DFT results

| formula | space group | theory | mean atomic volume [A^3/atom] |
|---|---|---|---|
| orthorhombic BiNi6SbSn2 | Pmm2 | r2SCAN meta-GGA | 15.8 |